DFT results

According to revM11, MgInBr2Cl [P4/mmm] (+3% uniaxial strain along [110], other dimensions held) (remark: doubtful: the run may have ended in a false, metastable or unconverged electronic or spin state) has a calculated lowest direct band-gap energy E_dir of 8.255 eV.